ωB97M-V//ωB97X-D3(BJ) gives the gas-phase dissociation PbOCl⁺ (rearranged) → PbCl⁺ + O (remark: not checked against measurements) a dissociation energy at 0 K of 1.73 eV.

ωB97M-V//ωB97X-D3(BJ) predicts that the gas-phase dissociation InCl3(NCMe)⁻ (in loosely held pieces) → InCl2(NCMe) + Cl⁻ (NCMe: acetonitrile) (remark: not checked against measurements) has a dissociation energy at 0 K of 2.41 eV.